Computed values

According to RPBE on r2SCAN geometries, Zr migration by the vacancy mechanism in Ti2AlC in P63/mmc (on Al's site, paired with a vacancy of Al) (remark: the same calculation in r2SCAN missed its lab check; an upper bound; diffusion in real samples may be far faster) has a diffusion activation energy at the equilibrium vacancy concentration, bulk Al reference of 3.60 eV.
At the r2SCAN meta-GGA level, K migration by the vacancy mechanism in Ni3Si in Pm-3m (on Ni's site, paired with a vacancy of Ni, rich limits set by the pure elements or spontaneous vacancies, ignoring other compounds) (remark: this method missed its lab check; diffusion in real samples may be far faster) shows an Ea for diffusion, equilibrium cv, Ni-rich of 2.07 eV and an Ea for diffusion, equilibrium cv, Si-rich of 1.49 eV.
According to r2SCAN meta-GGA, vacancy-mediated migration of Os in RuTi in Pm-3m, No. 221 (on Ti's site, paired with a vacancy of Ti, rich limits set by the pure elements or spontaneous vacancies, ignoring other compounds) (remark: this method missed its lab check; may not be converged with the cell's size; an upper bound; diffusion in real samples may be far faster) has an Ea for diffusion, equilibrium cv, Ru-rich of 4.80 eV and an Ea for diffusion, equilibrium cv, Ti-rich of 6.50 eV.
At the optB86b-vdW on r2SCAN geometries level, vacancy-mediated migration of Pd in W2C in P-31m, No. 162 (on W's site, paired with a vacancy of W, rich limits set by the pure elements or spontaneous vacancies, ignoring other compounds) (remark: the same calculation in r2SCAN missed its lab check; diffusion in real samples may be far faster) shows an Ea for diffusion, equilibrium cv, W-rich of 4.37 eV and an Ea for diffusion, equilibrium cv, C-rich of 4.29 eV.
At the PBEsol on r2SCAN geometries level, vacancy-mediated migration of Re in Os in P63/mmc, No. 194 (on Os's site, paired with a vacancy of Os) (remark: the same calculation in r2SCAN missed its lab check on differences between solutes) shows an activation energy for diffusion including vacancy formation, thermal equilibrium vacancies of 6.78 eV and an extrinsic diffusion activation energy (fixed vacancy concentration) of 3.30 eV.
According to RPBE on r2SCAN geometries, Ni migration by the vacancy mechanism in RuSi in Pm-3m (on Si's site, paired with a vacancy of Si, rich limits set by the pure elements or spontaneous vacancies, ignoring other compounds) (remark: the same calculation in r2SCAN missed its lab check; may not be converged with the cell's size; diffusion in real samples may be far faster) has an Ea for diffusion, equilibrium cv, Ru-rich of 2.75 eV and an Ea for diffusion, equilibrium cv, Si-rich of 3.22 eV.
According to r2SCAN meta-GGA, vacancy-mediated migration of Bi in NbN in P-6m2, No. 187 (on Nb's site, paired with a vacancy of Nb, rich limits set by the pure elements or spontaneous vacancies, ignoring other compounds) (remark: this method missed its lab check; diffusion in real samples may be far faster) has an Ea for diffusion, equilibrium cv, Nb-rich of 6.22 eV and an Ea for diffusion, equilibrium cv, N-rich of 3.56 eV.
At the PBEsol on r2SCAN geometries level, vacancy-mediated migration of Pd in MoP in P-6m2, No. 187 (on P's site, paired with a vacancy of P, rich limits set by the pure elements or spontaneous vacancies, ignoring other compounds) (remark: the same calculation in r2SCAN missed its lab check; diffusion in real samples may be far faster) shows an Ea for diffusion, equilibrium cv, Mo-rich of 3.37 eV and an Ea for diffusion, equilibrium cv, P-rich of 4.90 eV.
According to PBEsol on r2SCAN geometries, vacancy-mediated migration of Li in TaN in P-6m2, No. 187 (on Ta's site, paired with a vacancy of Ta, rich limits set by the pure elements or spontaneous vacancies, ignoring other compounds) (remark: the same calculation in r2SCAN missed its lab check; a structure wasn't relaxed in its final electronic state; diffusion in real samples may be far faster) has an Ea for diffusion, equilibrium cv, Ta-rich of 5.90 eV and an Ea for diffusion, equilibrium cv, N-rich of 3.23 eV.
At the PBEsol on r2SCAN geometries level, vacancy-mediated migration of Ca in ScAl in Pm-3m, No. 221 (starting from Ca on Al's site and a vacancy of Al, whose lowest pair has Ca moved to Sc's site, rich limits set by the pure elements or spontaneous vacancies, ignoring other compounds) (remark: the same calculation in r2SCAN missed its lab check; the whole cell distorts, so it may depend on the cell's size; an upper bound; diffusion in real samples may be far faster) shows an Ea for diffusion, equilibrium cv, Sc-rich of 3.18 eV and an Ea for diffusion, equilibrium cv, Al-rich of 4.12 eV.
According to r2SCAN meta-GGA, Sc migration by the vacancy mechanism in TiSi in Pnma (on Ti's site, paired with a vacancy of Ti, axes b < c < a, rich limits set by the pure elements or spontaneous vacancies, ignoring other compounds) (remark: this method missed its lab check; diffusion in real samples may be far faster) has an Ea for diffusion, equilibrium cv, Ti-rich of 6.60 eV and an Ea for diffusion, equilibrium cv, Si-rich of 4.99 eV.
At the PBEsol on r2SCAN geometries level, vacancy-mediated migration of La in Ni2Al3 in P-3m1, No. 164 (on Ni's site, paired with a vacancy of Ni, rich limits set by the pure elements or spontaneous vacancies, ignoring other compounds) (remark: the same calculation in r2SCAN missed its lab check; an upper bound; diffusion in real samples may be far faster) shows an Ea for diffusion, equilibrium cv, Ni-rich of 4.01 eV and an Ea for diffusion, equilibrium cv, Al-rich of 2.45 eV.
According to RPBE on r2SCAN geometries, vacancy-mediated migration of Be in MoC in P-6m2, No. 187 (on Mo's site, paired with a vacancy of Mo, rich limits set by the pure elements or spontaneous vacancies, ignoring other compounds) (remark: the same calculation in r2SCAN missed its lab check; diffusion in real samples may be far faster) has an Ea for diffusion, equilibrium cv, Mo-rich of 7.58 eV and an Ea for diffusion, equilibrium cv, C-rich of 7.21 eV.
At the r2SCAN meta-GGA level, vacancy-mediated migration of Ca in NiSi2 in Fm-3m, No. 225 (on Si's site, paired with a vacancy of Si, rich limits set by the pure elements or spontaneous vacancies, ignoring other compounds) (remark: this method missed its lab check; diffusion in real samples may be far faster) shows an Ea for diffusion, equilibrium cv, Ni-rich of 0.77 eV and an Ea for diffusion, equilibrium cv, Si-rich of 0.94 eV.
According to PBEsol on r2SCAN geometries, vacancy-mediated migration of Mg in NbSi2 in P6222, No. 180 (on Si's site, paired with a vacancy of Si, rich limits set by the pure elements or spontaneous vacancies, ignoring other compounds) (remark: the same calculation in r2SCAN missed its lab check; diffusion in real samples may be far faster) has an Ea for diffusion, equilibrium cv, Nb-rich of 2.57 eV and an Ea for diffusion, equilibrium cv, Si-rich of 3.56 eV.
According to r2SCAN meta-GGA, vacancy-mediated migration of vanadium in MoN in Pnma, No. 62 (on Mo's site, paired with a vacancy of Mo, axes b < c < a, rich limits set by the pure elements or spontaneous vacancies, ignoring other compounds) (remark: this method missed its lab check; the perfect host can distort, which makes this less sure; diffusion in real samples may be far faster) has an Ea for diffusion, equilibrium cv, Mo-rich of 3.38 eV and an Ea for diffusion, equilibrium cv, N-rich of 2.36 eV.
At the RPBE on r2SCAN geometries level, vacancy-mediated migration of Al in TiSi2 in Cmcm, No. 63 (on Si's site, paired with a vacancy of Si, axes a < c < b, rich limits set by the pure elements or spontaneous vacancies, ignoring other compounds) (remark: the same calculation in r2SCAN missed its lab check; diffusion in real samples may be far faster) shows an Ea for diffusion, equilibrium cv, Ti-rich of 0.76 eV and an Ea for diffusion, equilibrium cv, Si-rich of 1.45 eV.
According to r2SCAN meta-GGA, vacancy-mediated migration of Fe in TiC in Fm-3m, No. 225 (on Ti's site, paired with a vacancy of Ti, rich limits set by the pure elements or spontaneous vacancies, ignoring other compounds) (remark: this method missed its lab check; an upper bound; a lower path may be missing; diffusion in real samples may be far faster) has an Ea for diffusion, equilibrium cv, Ti-rich of 10.63 eV and an Ea for diffusion, equilibrium cv, C-rich of 9.84 eV.
At the r2SCAN meta-GGA level, Ca migration by the vacancy mechanism in Rh in Fm-3m (on Rh's site, paired with a vacancy of Rh) (remark: this method missed its lab check on differences between solutes) shows an activation energy for diffusion including vacancy formation, thermal equilibrium vacancies of 3.17 eV and an extrinsic diffusion activation energy (fixed vacancy concentration) of 1.33 eV.
According to RPBE on r2SCAN geometries, vacancy-mediated migration of K in ZrN in Fm-3m, No. 225 (on Zr's site, paired with a vacancy of Zr, rich limits set by the pure elements or spontaneous vacancies, ignoring other compounds) (remark: the same calculation in r2SCAN missed its lab check; diffusion in real samples may be far faster) has an Ea for diffusion, equilibrium cv, Zr-rich of 5.85 eV and an Ea for diffusion, equilibrium cv, N-rich of 3.88 eV.
According to r2SCAN meta-GGA, vacancy-mediated migration of Li in RhAl in Pm-3m, No. 221 (on Rh's site, paired with a vacancy of Rh, rich limits set by the pure elements or spontaneous vacancies, ignoring other compounds) (remark: this method missed its lab check; an upper bound; diffusion in real samples may be far faster) has an Ea for diffusion, equilibrium cv, Rh-rich of 5.29 eV and an Ea for diffusion, equilibrium cv, Al-rich of 3.51 eV.
According to optB86b-vdW on r2SCAN geometries, V migration by the vacancy mechanism in Ti2AlN in P63/mmc (on Al's site, paired with a vacancy of Al) (remark: the same calculation in r2SCAN missed its lab check; an upper bound; diffusion in real samples may be far faster) has a diffusion activation energy at the equilibrium vacancy concentration, bulk Al reference of 4.02 eV.
At the PBEsol on r2SCAN geometries level, diffusion of the Na_Ti-V_Ti complex in Ti2CN in I41/amd, No. 141 (an ordered alloy) (remark: the same calculation in r2SCAN missed its lab check; diffusion in real samples may be far faster) shows a diffusion activation energy at the equilibrium vacancy concentration, bulk Ti reference of 10.41 eV.
At the r2SCAN meta-GGA level, Zr vacancy hopping in ZrSi2 in Cmcm, No. 63 (self-diffusion, axes c < a < b, rich limits set by the pure elements or spontaneous vacancies, ignoring other compounds) (remark: this method missed its lab check; a lower path may be missing; diffusion in real samples may be far faster) shows an Ea for diffusion, equilibrium cv, Zr-rich of 8.43 eV and an Ea for diffusion, equilibrium cv, Si-rich of 6.85 eV.